When monoclinic Sc₂Al₃Ge₂(100) (C2/m) (9.6 Å film) is calculated with DFT-r2SCAN, the DOS within ~0.2 eV of EF is 0.542 states/eV per atom.
When tetragonal BaIrRhSi₂(100) (I-4m2) (6.1 Å film) is calculated with BEEF-vdW, the DOS within ~0.2 eV of EF is 0.534 states/eV per atom.
When the (001) surface of Ta2NbO6 (P42/mnm) (13.0 Å film) is calculated with DFT-HSE06, the DOS within ~0.2 eV of EF is 0.320 states/eV per atom.
When tetragonal YNbSi(001) (P4/nmm) (15.4 Å film) is calculated with SCAN+rVV10, the DOS within ~0.2 eV of EF is 0.813 states/eV per atom.
We ran vdW-DF2 on Ti2Sn (I4/mmm) and found that its DOS within ~0.2 eV of EF is 1.099 states/eV per atom and its mean Fermi velocity ⟨vF⟩ is 1.848 10⁵ m/s.
When orthorhombic CaMg₅Cu₂(010) (Immm) (4.1 Å film) is calculated with DFT-HSE06 (remark: doubtful), the DOS within ~0.2 eV of EF is 0.672 states/eV per atom.
When tetragonal Zr₅RuFe₄(101) (P4/mmm) (6.2 Å film) is calculated with DFT-HSE06, the DOS within ~0.2 eV of EF is 0.400 states/eV per atom, the spin polarization near the Fermi level is 11.06 % and the largest local spin magnetic moment μ_spin is 3.126 μB.
When a freestanding sheet of rhombohedral FePbO₃ (R-3) (2 layers) is calculated with rev-vdW-DF2, the DOS within ~0.2 eV of EF is 0.640 states/eV per atom, the spin polarization near the Fermi level is -100 % and the largest local spin magnetic moment μ_spin is 1.625 μB.
When orthorhombic Au₆Ag₅In(001) (Immm) (12.2 Å film) is calculated with DFT-PBEsol (remark: doubtful), the DOS within ~0.2 eV of EF is 0.337 states/eV per atom.
When tetragonal BaAg₂Sn₂(100) (I4/mmm) (4.8 Å film) is calculated with r2SCAN+SOC, the DOS within ~0.2 eV of EF is 0.804 states/eV per atom.
We ran DFT (LDA) on monoclinic Y₆CSe₃S₂(010) (C2/m) (17.4 Å film) and found that its DOS within ~0.2 eV of EF is 0.514 states/eV per atom.
We ran HSE03+SOC on tetragonal IrIn₂(101) (I4/mcm) (8.5 Å film) and found that its DOS within ~0.2 eV of EF is 0.511 states/eV per atom.
When cubic MgRuRhSi(110) (F-43m) (12.6 Å film) is calculated with AM05 (remark: doubtful), the DOS within ~0.2 eV of EF is 0.577 states/eV per atom.
When monoclinic Co₂Ni₃Al₂(100) (C2/m) (3.7 Å film) is calculated with DFT-r2SCAN, the DOS within ~0.2 eV of EF is 0.857 states/eV per atom, the spin polarization near the Fermi level is -51.15 % and the largest local spin magnetic moment μ_spin is 1.780 μB.
We ran r2SCAN+SOC on orthorhombic V₃Ru(001) (Cmcm) (6.3 Å film) and found that its DOS within ~0.2 eV of EF is 1.232 states/eV per atom.
We ran DFT-r2SCAN on the (110) surface of Hf4NbC2N3 (I4mm) (6.8 Å film) and found that its DOS within ~0.2 eV of EF is 0.263 states/eV per atom.
We ran DFT-r2SCAN on trigonal BaLaAu₂Sn₂(11-20) (P-3m1) (9.6 Å film) and found that its DOS within ~0.2 eV of EF is 0.421 states/eV per atom.
We ran DFT-PBEsol on rhombohedral Nb₂V₃Mo₂ (R-3m) and found that its DOS within ~0.2 eV of EF is 1.162 states/eV per atom.
We ran DFT-PBEsol on a film with its surfaces parallel to the (100) planes of ZrIn₃ (about 11 Å thick, with Pb for the outermost In) and found that its DOS within ~0.2 eV of EF is 0.517 states/eV per atom.
When the (110) surface of Ca3MgIn4 (P4/mmm) (7.9 Å film) is calculated with DFT-PBEsol (remark: doubtful: the cell's symmetry or starting geometry may have kept it from a lower structure), the DOS within ~0.2 eV of EF is 0.605 states/eV per atom.
We ran DFT-PBEsol on orthorhombic Ti₃MoIr(001) (Cmcm) (6.6 Å film) and found that its DOS within ~0.2 eV of EF is 0.914 states/eV per atom.
We ran DFT-r2SCAN on tetragonal Ag₄SnSb(110) (P4/mmm) (10.5 Å film) and found that its DOS within ~0.2 eV of EF is 0.294 states/eV per atom.
We ran r2SCAN+D3(BJ)-ATM on the (001) surface of Pt5PdCu6 (P2/m) (13.0 Å film) and found that its DOS within ~0.2 eV of EF is 0.817 states/eV per atom.
We ran r2SCAN+SOC on Ga4AlN2P3 (R3m) and found that its DOS within ~0.2 eV of EF is 0.040 states/eV per atom.
We ran DFT-r2SCAN on tetragonal PtCu₂Al(100) (I-4m2) (5.6 Å film) (remark: doubtful) and found that its DOS within ~0.2 eV of EF is 0.303 states/eV per atom.
When monoclinic V₈AlGe₂(110) (C2/m) (7.9 Å film) is calculated with DFT-HSE06, the DOS within ~0.2 eV of EF is 0.559 states/eV per atom.
We ran DFT-r2SCAN on cubic RhNiAl₂(110) (Fm-3m) (12.4 Å film) and found that its DOS within ~0.2 eV of EF is 0.489 states/eV per atom.
We ran DFT-HSE06 on rhombohedral BaPt₃(10-10) (R-3m) (3.9 Å film) and found that its DOS within ~0.2 eV of EF is 0.455 states/eV per atom.
When trigonal Co₂Ga₂Sn(0001) (P-3m1) (14.6 Å film) is calculated with r2SCAN+rVV10, the DOS within ~0.2 eV of EF is 0.735 states/eV per atom.
When the (110) surface of TiIrZn2 (F-43m) (6.5 Å film) is calculated with DFT-r2SCAN (remark: doubtful: the cell's symmetry or starting geometry may have kept it from a lower structure), the DOS within ~0.2 eV of EF is 0.761 states/eV per atom.
We ran DFT-PBEsol on a film with its surfaces parallel to the (100) planes of MgRuGa (about 10 Å thick (on the ordered crystal's own axes), with In for the outermost Ga) and found that its DOS within ~0.2 eV of EF is 0.753 states/eV per atom.
We ran DFT-PBEsol on the (110) surface of CrCo4 (I4/m) (11.6 Å film) (remark: doubtful) and found that its DOS within ~0.2 eV of EF is 1.581 states/eV per atom, its spin polarization near the Fermi level is -30.70 % and its largest local spin magnetic moment μ_spin is 1.569 μB.